Formula & Space group & Theory & Spin-orbit-induced spin splitting in the valence band [meV] & Linear spin-splitting coefficient for holes [eV Å] & Spin splitting Δ$_{CB}$ [meV] & Linear spin-splitting coefficient of the conduction band [eV Å] \\
\hline
MgIn2Se4 & Fd-3m & r2SCAN with spin–orbit coupling & 0.00 & 0.00 & 0.00 & 0.00 \\